| Compound | Symmetry | Theory | Result |
|---|---|---|---|
| FeRh3Ga2 | P-3m1 | r2SCAN meta-GGA | Fe atomic magnetic moment μ(Fe) 3.37 Bohr magnetons |
| Ni3FeZr2 | R-3m | r2SCAN meta-GGA | Zr atomic magnetic moment μ(Zr) -0.35 Bohr magnetons; Fe atomic magnetic moment μ(Fe) 2.76 Bohr magnetons; Ni atomic magnetic moment μ(Ni) 0.37 Bohr magnetons |